With DFT-LDA, we obtain for Nb substituting for Zr (4-fold site) in Zr5Ni4Al (P4/m) (1 in 15) (remark: doubtful: it includes the strain energy of another functional's geometry) an energy of substitution of 0.69 eV.

Calculations on a Ge atom occupying a N lattice site (GeN) (6-fold site) in wurtsalt ZrZnN2 (P3m1, trigonal) (1 out of 18) with AM05 (remark: doubtful: it includes the strain energy of another functional's geometry) yield an energy of substitution of 4.31 eV.

Calculations on a Ta atom occupying a Nb lattice site (TaNb) (site 2 of 5) in CrNb5CN5 (Pm, monoclinic) (1 out of 10) with SevenNet-0 (machine-learned potential) (remark: not the ground state) yield an energy of substitution of -0.05 eV.

With vdW-DF-cx, we obtain for an Ir atom occupying an Ag lattice site (IrAg) in chalcopyrite AISe (I-42d, tetragonal) (1 out of 8) (remark: doubtful: it includes the strain energy of another functional's geometry) an energy of substitution of 2.41 eV.

With DFT-LDA, we obtain for a Ga atom occupying an Al lattice site (GaAl) (next to 12 Al) in Al5Cu2 (R-3m, rhombohedral) (1 out of 35) (remark: doubtful: it includes the strain energy of another functional's geometry) an energy of substitution of 0.12 eV.

With r²SCAN, we obtain for a Hf atom occupying a Ru lattice site (HfRu) in B2 ruthenium monosilicide (1 out of 16) an energy of substitution of 2.76 eV.

Calculations on Cr substituting for Ta in Ta2GaC MAX phase (P63/mmc) (1 in 16) with GGA-PBEsol yield an energy of substitution of 1.16 eV.

Calculations on Au substituting for Pd in PdCu4 (C2/m) (1 in 6) with optB86b-vdW (remark: doubtful: it includes the strain energy of another functional's geometry) yield an energy of substitution of 0.24 eV.

With GGA-PBEsol, we obtain for an Au atom occupying a Cd lattice site (AuCd) (site 4 of 4) in ZnCd4S4Te (R3m, rhombohedral) (1 out of 16) (remark: doubtful: it includes the strain energy of another functional's geometry) an energy of substitution of 2.07 eV.

Calculations on a Ga atom occupying an In lattice site (GaIn) (site 1 of 2) in In2BaO4 (P2_1/m, monoclinic) (1 out of 8) with WC (remark: doubtful: it includes the strain energy of another functional's geometry) yield an energy of substitution of -0.25 eV.

With HSE, we obtain for a Zr atom occupying a Hf lattice site (ZrHf) in HfAsP (P4/nmm, tetragonal) (1 out of 8) (remark: doubtful: the cells may differ in a second way, such as a distortion that only some of them made, so their differences needn't come from the stated change) an energy of substitution of -0.33 eV.

With r²SCAN+rVV10, we obtain for a Rh atom occupying a Hf lattice site (RhHf) in hafnium trisulphide (HfS3) (P2_1/m, monoclinic) (1 out of 8) an energy of substitution of 5.71 eV.

With HSE, we obtain for an Ag atom occupying a Pd lattice site (AgPd) in Pd2Pt9Sb (P4/mmm, tetragonal) (1 out of 8) an energy of substitution of 0.05 eV.

With AM05, we obtain for La substituting for Sc (14-fold site) in Sc3Se (Pnma) (1 in 24) (remark: doubtful: it includes the strain energy of another functional's geometry) an energy of substitution of 0.34 eV.

With r²SCAN+SOC, we obtain for Si substituting for As in PtPd5As (P4/mmm) (1 in 4) (remark: doubtful: it includes the strain energy of another functional's geometry) an energy of substitution of -0.93 eV.

Calculations on Se substituting for As in RbNaPtAs2 (Cmcm) (1 in 16) with optB88-vdW (remark: doubtful: it includes the strain energy of another functional's geometry) yield an energy of substitution of -0.43 eV.